Computed values

Formula, System, Theory, Remark, Result
Σ5 (310)[001] symmetric tilt coincidence-site-lattice boundary in CsCl-type RhAl with Cl occupying the Al site, 1 solute atom per 0.84 nm², GGA-PBEsol, not checked against measurements, "Rice-Wang strengthening energy per solute atom (positive = strengthening, negative = embrittling), solute in its most stable site on either fracture surface -3.20 eV"
interstitial O at the tetragonal WSi₂(110)/N-terminated TiN(111) interface, "solute coverage 1 atom per 0.71 nm², 4:9 coincidence cell, 0.2° rotation, TiN strained 1.2% and 0.4%", RPBE, "the same calculation in r2SCAN missed its lab check; an idealized interface, with no sites tried inside the TiN", "Rice-Wang change in work of separation per solute atom, solute on the WSi₂ fracture surface (negative if embrittling) -1.82 eV"
Cl at the Σ19(331)[11̄0] STGB in fcc Cu, 1 solute atom per 1.11 nm², r2SCAN meta-GGA, only its sign was checked against measurements, "Rice-Wang strengthening energy per solute atom (positive = strengthening, negative = embrittling), solute in its most stable site on either fracture surface -3.08 eV; ΔW_sep per unit area with the solute on its preferred fracture surface, at the most stable site -0.44 J m-2"
Zn-doped Σ13 (431)[1̄11] symmetric tilt grain boundary in bcc Mo, 1 solute atom per 1.01 nm², r2SCAN meta-GGA, only its sign was checked against measurements, "Rice-Wang strengthening energy per solute atom (positive = strengthening, negative = embrittling), solute in its most stable site on either fracture surface -0.97 eV; ΔW_sep per unit area with the solute on its preferred fracture surface, at the most stable site -0.15 J m-2"
Cl substituting for Al at the Σ9 (221)[11̄0] symmetric tilt grain boundary in CsCl-type RuAl, 1 solute atom per 0.80 nm², RPBE, not checked against measurements, "Rice-Wang strengthening energy per solute atom (positive = strengthening, negative = embrittling), solute in its most stable site on either fracture surface -3.97 eV"
S substituting for Si at the Σ5 (310)[001] symmetric tilt grain boundary in fluorite CoSi2, one solute atom per 0.89 nm², r2SCAN meta-GGA, not checked against measurements; the host has moments that may be an artifact; the fracture surfaces are metastable, "Rice-Wang strengthening energy per solute atom (positive = strengthening, negative = embrittling), solute in its most stable site on either fracture surface -1.17 eV; ΔW_sep per unit area with the solute on its preferred fracture surface, at the most stable site -0.21 J m-2; E(solute at its most stable site on either fracture surface) − E(solute substituted in bulk CoSi₂) -2.51 eV"
interfacial Sn in a coherent heterostructure of Cu(111) and two h-BN layers, "solute coverage 1 atom per 0.66 nm², 1:1 coincidence cell, 0° rotation, BN strained 0.7% and 0.7%", rev-vdW-DF2, "the same calculation in r2SCAN missed its lab check; an idealized interface, with no sites tried inside the BN; includes a transfer of charge that parted faces wouldn't have", "Rice-Wang change in work of separation per solute atom, solute on the BN fracture surface (negative if embrittling) 3.35 eV"
interstitial N at the coincidence interface of C54 TiSi2(001) with Ru(0001), "solute areal density 1/(0.79 nm²), lattice-matched with 1:3 surface cells at a relative rotation of 29.9°, Ru lattice strained 2% and 1.4%, lattice parameters ordered a < b < c", RPBE, "the same calculation in r2SCAN missed its lab check; an idealized interface, with no sites tried inside the Ru; the conductor would break within itself first", "ΔW_sep per solute atom (Rice-Wang), solute on the Ru fracture surface, negative for embrittlement -1.61 eV"
Si at the Σ5 (310)[001] symmetric tilt grain boundary in fcc Ir, one solute atom per 0.94 nm², RPBE, only its sign in r2SCAN was checked against measurements, "Rice-Wang strengthening energy per solute atom (positive = strengthening, negative = embrittling), solute in its most stable site on either fracture surface -0.98 eV"
interfacial nitrogen interstitial in coincidence-matched CoSi₂(111)/Ti(0001) with the CoSi₂ slab terminated by Si, "Γ = 1/0.86 atoms/nm², 7:12 interface supercell, twisted by 10.9°, Ti lattice strained -2.2% and -2.2%", GGA-PBEsol, "the same calculation in r2SCAN missed its lab check; an idealized interface, with no sites tried inside the Ti; the partner has distorted; the fracture surfaces are metastable; the interface was relaxed in a higher electronic state; the conductor would break within itself first", "Rice-Wang change in work of separation per solute atom, solute on the CoSi₂ fracture surface (negative if embrittling) 4.47 eV"
Cl at the coincidence-site interface joining Ir(111) to TiN(001), "solute coverage 1 atom per 1.02 nm², 16:11 coincidence cell, 4.3° rotation, TiN strained 3.6% and 0.3%", RPBE, "the same calculation in r2SCAN missed its lab check; an idealized interface, with no sites tried inside the TiN", "Rice-Wang change in work of separation per solute atom, solute on the TiN fracture surface (negative if embrittling) -4.51 eV"
S substituting for Al at the (211) twin boundary in θ-CuAl₂, 1 solute atom per 0.74 nm², RPBE, not checked against measurements, "Rice-Wang strengthening energy per solute atom (positive = strengthening, negative = embrittling), solute in its most stable site on either fracture surface -1.73 eV"
S substituting for Ir at the metastable form of the coincidence interface of IrAl(110) with O-terminated α-quartz SiO2(0001), "solute coverage 1 atom per 1.27 nm², 10:6 coincidence cell, 0° rotation, SiO₂ strained 1.4% and -0.6%", RPBE, "the same calculation in r2SCAN missed its lab check; an idealized interface, with no sites tried inside the SiO2; the partner has distorted; the clean interface may be only metastable; the fracture surfaces are metastable; a lower, rearranged form isn't counted; the conductor would break within itself first; the bare oxygen-rich face may have a lower form", "Rice-Wang change in work of separation per solute atom, solute on the IrAl fracture surface (negative if embrittling) -1.03 eV"
tantalum at the coincidence-site-lattice interface between ruthenium (0001) and titanium (0001), "Γ = 1/1.01 atoms/nm², 16:13 interface supercell, twisted by 13.9°, Ti lattice strained 2.2% and 2.2%", RPBE, "the same calculation in r2SCAN missed its lab check; an idealized interface, with no sites tried inside the Ti; the conductor would break within itself first", "ΔW_sep per solute atom (Rice-Wang), solute on the Ti fracture surface, negative for embrittlement 2.94 eV"
Mn solute atom at the Σ3 (112) symmetric tilt grain boundary about [11̄0] in fcc Rh, 1 solute atom per 0.71 nm², GGA-PBEsol, only its sign in r2SCAN was checked against measurements, "Rice-Wang strengthening energy per solute atom (positive = strengthening, negative = embrittling), solute in its most stable site on either fracture surface -0.09 eV"
H interstitial solute at the Sigma 5 (210) symmetric tilt grain boundary with tilt axis [001] in CsCl-type NiAl, 1 solute atom per 0.73 nm², r2SCAN meta-GGA, not checked against measurements; the host has moments that may be an artifact, "Rice-Wang strengthening energy per solute atom (positive = strengthening, negative = embrittling), solute in its most stable site on either fracture surface -0.76 eV; ΔW_sep per unit area with the solute on its preferred fracture surface, at the most stable site -0.17 J m-2; solute segregation energy to the free surface of NiAl, interstitial bulk reference, most favourable site on either fracture surface (negative favours segregation) -1.46 eV"
Ta at the coincidence interface of Cu(111) with Ti-terminated TiN(111), "one solute atom per 0.66 nm², matched at 4:3 surface cells, rotated by 30°, TiN strained by -2.4% and -2.4%", RPBE, "the same calculation in r2SCAN missed its lab check; an idealized interface, with no sites tried inside the TiN; the conductor would break within itself first", "ΔW_sep per solute atom (Rice-Wang), solute on the Cu fracture surface, negative for embrittlement 0.50 eV"
interstitial O at the coincidence interface of tetragonal MoSi2(110) with Si-terminated 3C-SiC(111), "one solute atom per 0.71 nm², matched at 4:9 surface cells, rotated by 0.1°, SiC strained by -2% and -2.3%", RPBE, "the same calculation in r2SCAN missed its lab check; an idealized interface, with no sites tried inside the SiC; includes a transfer of charge that parted faces wouldn't have", "Rice-Wang change in work of separation per solute atom, solute on the SiC fracture surface (negative if embrittling) -1.16 eV"
Cl at the coincidence interface between Ir(111) and bcc Ta(110), "Γ = 1/0.77 atoms/nm², 6:5 interface supercell, twisted by 19.5°, Ta lattice strained 0.8% and -1.3%", GGA-PBEsol, "the same calculation in r2SCAN missed its lab check; an idealized interface, with no sites tried inside the Ta; the conductor would break within itself first", "ΔW_sep per solute atom (Rice-Wang), solute on the Ir fracture surface, negative for embrittlement -3.90 eV"
S at the (11-21)[1-100] symmetric tilt grain boundary in hcp Ru, one solute atom per 0.84 nm², RPBE, only its sign in r2SCAN was checked against measurements, "Rice-Wang change in cleavage work per impurity atom (negative when embrittling), impurity left in place on cleavage -2.68 eV"
interstitial F at the RuAl(110)/N-terminated TiN(111) interface, "solute coverage 1 atom per 1.64 nm², 13:21 coincidence cell, 11.3° rotation, TiN strained 1.7% and -1.2%", RPBE, "the same calculation in r2SCAN missed its lab check; an idealized interface, with no sites tried inside the TiN; a lower, rearranged form isn't counted", "Rice-Wang change in work of separation per solute atom, solute on the TiN fracture surface (negative if embrittling) -3.36 eV"
interstitial C at the coincidence interface of Si-terminated NiSi2(111) with Si-terminated 3C-SiC(111), "one solute atom per 1.13 nm², matched at 9:13 surface cells, rotated by 13.9°, SiC strained by 2.9% and 2.9%", RPBE, "the same calculation in r2SCAN missed its lab check; an idealized interface, with no sites tried inside the SiC; the conductor would break within itself first", "Rice-Wang change in work of separation per solute atom, solute on the NiSi₂ fracture surface (negative if embrittling) 0.36 eV"
Sc-site S at the [001] symmetric tilt Σ5 (310) boundary in the L1₂ intermetallic Al₃Sc, 1 solute atom per 1.06 nm², RPBE, not checked against measurements, "Rice-Wang strengthening energy per solute atom (positive = strengthening, negative = embrittling), solute in its most stable site on either fracture surface -2.01 eV"
Al-site Ru at the [11̄0] symmetric tilt Σ3 (111) grain boundary in CsCl-type IrAl, 1 solute atom per 0.62 nm², RPBE, not checked against measurements; the fracture surfaces are metastable, "Rice-Wang strengthening energy per solute atom (positive = strengthening, negative = embrittling), solute in its most stable site on either fracture surface 0.13 eV"
substitutional Cl on the Si site at the Σ3 (111)[11̄0] symmetric tilt grain boundary in NiSi₂ (fluorite structure), 1 solute atom per 0.88 nm², GGA-PBEsol, not checked against measurements, "Rice-Wang strengthening energy per solute atom (positive = strengthening, negative = embrittling), solute in its most stable site on either fracture surface -1.68 eV"
Sb substituting for Si at the (211) twin boundary in C11b MoSi2, one solute atom per 0.85 nm², r2SCAN meta-GGA, not checked against measurements, "Rice-Wang change in cleavage work per impurity atom (negative when embrittling), impurity left in place on cleavage -1.18 eV; segregation-induced change in ideal work of fracture per unit area, solute staying at its as-cleaved site -0.22 J m-2; solute segregation energy to the free surface of MoSi₂, substitutional bulk reference, no migration to another surface site after cleavage (negative favours segregation) -2.23 eV"
F at the coincidence-site interface formed by Mo(110) and 3C-SiC(111) with Si termination, "solute coverage 1 atom per 0.84 nm², 6:5 coincidence cell, 19.5° rotation, SiC strained 2.3% and 0.2%", RPBE, "the same calculation in r2SCAN missed its lab check; an idealized interface, with no sites tried inside the SiC", "ΔW_sep per solute atom (Rice-Wang), solute on the Mo fracture surface, negative for embrittlement -3.40 eV"
N at the coincidence interface of Cu(111) with N-terminated WC-type TaN(0001), "one solute atom per 0.66 nm², matched at 4:3 surface cells, rotated by 30°, TaN strained by -0.6% and -0.6%", GGA-PBEsol, "the same calculation in r2SCAN missed its lab check; an idealized interface, with no sites tried inside the TaN; the fracture surfaces are metastable", "Rice-Wang change in work of separation per solute atom, solute on the TaN fracture surface (negative if embrittling) -0.71 eV"
P substituting for Ti at the coincidence interface of C54 TiSi2(001) with Si-terminated 3C-SiC(111), "one solute atom in 0.59 nm², cells matched 3:7 at the surfaces, in-plane twist 10.7°, SiC strains 1.6% and 1%, abc setting ordered shortest to longest", r2SCAN meta-GGA, "this method missed its lab check; an idealized interface, with no sites tried inside the SiC; the two sides sheared, so it depends on the coverage", "Rice-Wang change in work of separation per solute atom, solute on the TiSi₂ fracture surface (negative if embrittling) -0.90 eV; shift in the work of separation per unit interface area due to segregation, for cleavage leaving the solute on TiSi₂ -0.24 J m-2"
interstitial B at the metastable form of the coincidence interface of Si-terminated NiSi2(111) with O-terminated α-quartz SiO2(0001), "solute coverage 1 atom per 0.88 nm², 7:4 coincidence cell, 19.1° rotation, SiO₂ strained 2.4% and 2.4%", r2SCAN meta-GGA, "this method missed its lab check; an idealized interface, with no sites tried inside the SiO2; the partner has distorted; the clean interface may be only metastable; the conductor would break within itself first; the fracture surfaces are metastable; the bare oxygen-rich face may have a lower form", "Rice-Wang change in work of separation per solute atom, solute on the NiSi₂ fracture surface (negative if embrittling) -0.21 eV; shift in the work of separation per unit interface area due to segregation, for cleavage leaving the solute on NiSi₂ -0.04 J m-2"
interstitial N at the (131) twin boundary in C54 TiSi2, "one solute atom per 0.73 nm², with a the shortest axis and c the longest", GGA-PBEsol, not checked against measurements, "Rice-Wang strengthening energy per solute atom (positive = strengthening, negative = embrittling), solute in its most stable site on either fracture surface -1.04 eV"
interstitial N at the coincidence interface of Al-terminated θ-CuAl2(001) with Ti(0001), "Γ = 1/1.08 atoms/nm², 3:15 interface supercell, twisted by 15°, Ti lattice strained 0.1% and -3.6%", GGA-PBEsol, "the same calculation in r2SCAN missed its lab check; an idealized interface, with no sites tried inside the Ti; the partner has distorted; the interface was relaxed in a higher electronic state; the conductor would break within itself first", "Rice-Wang change in work of separation per solute atom, solute on the CuAl₂ fracture surface (negative if embrittling) 2.00 eV"